First-principles data

compound & symmetry & case & method & remark & result \\
\hline
Ir$_{5}$Sc$_{2}$B$_{4}$ & Fmmm & neutral vacancy on the iridium sublattice (site 2 of 3), 33-atom cell, from the pure elements & rev-vdW-DF2 & doubtful: it includes the strain energy of another functional's geometry & formation energy 2.40 eV \\
ZrCoSi & Pnma & (001) surface, 10.6 Å film & PET-OMat-S (machine-learned potential) & - & surface energy 2.25 J/m2 \\
Ir$_{5}$Ta$_{3}$ & Cmmm & neutral vacancy on the iridium sublattice (site 3 of 3), 32-atom cell, Ir-rich & DFT-r2SCAN & - & formation energy 2.76 eV \\
MnCoPtAl & F-43m & - & LDA (VWN) & - & density of states within about 0.2 eV of the Fermi level 0.322 states/eV per atom; mean Fermi velocity 5.488 10⁵ m/s; spin polarisation near the Fermi level 38.63 %; largest spin moment on one atom 3.280 μB \\
Ti$_{3}$GeO$_{8}$ & P$\bar{4}$m2 & neutral vacancy on the oxygen sublattice (site 2 of 4), 48-atom cell, from the pure elements & DFT-r2SCAN & - & formation energy 5.48 eV \\
Zn$_{3}$MgS$_{2}$Se$_{2}$ & Pm & - & DFT-HSE06 & - & computed band gap 2.83 eV \\
NiIrY$_{2}$(010) surface & Amm2 & 3.9 Å film & DFT-HSE06 & - & work function 2.90 eV \\
AlInPSb & P3m1 & - & DFT-PBEsol & without LO-TO splitting & highest zone-center phonon 403 cm-1 \\
Ni$_{3}$Pt$_{4}$Fe$_{2}$ & C2/m & - & PET-OMat-S (machine-learned potential) & - & lowest optical phonon at the zone centre (negative if imaginary) 87.88 cm⁻¹ \\
Ni$_{4}$MoTiSi$_{9}$ & Cm & - & optPBE-vdW & - & density of states within about 0.4 eV of the Fermi level 0.433 states/eV per atom \\
Ag$_{4}$Mg$_{6}$Ba & P$\bar{6}$m2 & neutral silver on the magnesium site (12-fold site), 33-atom cell, from the pure elements & PET-OMat-S (machine-learned potential) & - & formation energy 0.10 eV \\
Al$_{4}$Cu$_{2}$Ni$_{3}$Pt & P3m1 & substitutional cadmium impurity at the aluminum site (next to 3 Al, 2 Ni and 3 Pt), 1 in 16 & PET-MAD-S 1.6 (machine-learned potential) & - & substitution energy 1.64 eV \\
SnLa$_{5}$Te$_{4}$(100) surface & I4/m & 10.2 Å film & DFT-r2SCAN & doubtful & density of states within about 0.2 eV of the Fermi level 0.507 states/eV per atom \\
SnSi$_{2}$Ge$_{3}$ & P2$_{1}$ & substitutional bismuth impurity at the tin site, 1 in 4 & DFT-r2SCAN & doubtful & substitution energy 1.04 eV \\
Ga$_{6}$NP$_{3}$As$_{2}$ & Pm & - & DFT-HSE06 & - & computed widest gap near the Fermi level 0.303 eV; computed gap between filled and empty levels 0.303 eV \\
Zn$_{4}$PdSc & F$\bar{4}$3m & neutral interstitial hydrogen atom, 24-atom cell & DFT-HSE06 & - & density of states within about 0.4 eV of the Fermi level 0.430 states/eV per atom \\
InAg$_{2}$Sr$_{2}$ & - & slab model of the (101) surface, about 9 Å thick (on the ordered crystal's own axes) & DFT-HSE06 & - & work function 2.67 eV \\
Fe2Ir & Cmcm & (001) surface, 4.0 Å film & SevenNet-0 (machine-learned potential) & not the ground state & surface energy 1.73 J/m2 \\
AlFe$_{2}$Hf & P4/mmm & - & WC & - & density of states within about 0.4 eV of the Fermi level 1.065 states/eV per atom; spin polarisation near the Fermi level -37.97 %; largest spin moment on one atom 0.411 μB \\
AuPd$_{2}$Co$_{3}$Y$_{6}$C$_{3}$ & C2/m & - & DFT-r2SCAN & - & mean distance from Pd to its 8 nearest neighbours 3.060 Å; mean distance from Au to its 8 nearest neighbours 3.082 Å \\
Cd$_{2}$MgSeTe$_{2}$ & Imm2 & - & BEEF-vdW & - & computed widest gap near the Fermi level 1.042 eV; computed gap between filled and empty levels 1.042 eV \\
RbKCl$_{4}$F$_{2}$ & P4/mmm & - & DFT-HSE06 & - & volume 26.7 Å³/atom \\
AlGaMgSe$_{2}$S$_{2}$ & C2 & - & DFT-PBEsol & - & elastic Debye temperature 281.5 K \\
La2CoCuC & P4/mmm & - & r²SCAN+SOC & - & density of states within about 0.4 eV of the Fermi level 0.554 states/eV per atom \\
ZnSbI & Cmcm & - & PET-OMAD-S+D3(BJ) (machine-learned potential) & - & volume 31.0 Å³/atom \\
Nb$_{4}$LaLi$_{3}$O$_{12}$ & Im$\bar{3}$ & substitutional silver impurity at the lithium site, 1 in 6 & DFT-r2SCAN & - & lattice constant a 7.732 Å; mean distance from the doped site to its 4 nearest neighbours 2.313 Å; change in volume per atom 2.148 % \\
AlCa$_{3}$Na$_{3}$P$_{4}$ & P6$_{3}$mc & neutral phosphorus on the aluminum site, 44-atom cell, from the pure elements & DFT-PBEsol & - & formation energy 2.21 eV \\
Co6Fe3Al2In & Immm & - & MACE-MPA-0 (machine-learned potential) & - & bulk modulus 202 GPa \\
Cs3AuGe4 & Pmmn & (100) surface, 17.8 Å film & DFT-HSE06 & - & computed band gap 0.76 eV \\
AlInAsSb(100) surface & Pmn2$_{1}$ & 19.5 Å film & DFT-HSE06 & - & ionization potential 5.26 eV \\
FeSi-type CoSi & - & substitutional hafnium impurity at the cobalt site, 12.5% Hf & DFT (LDA) & - & computed gap between filled and empty levels 0.000 eV \\
Ni$_{8}$Te & I4/mmm & - & SevenNet-0 (machine-learned potential) & without LO-TO splitting & highest zone-center phonon 266 cm-1 \\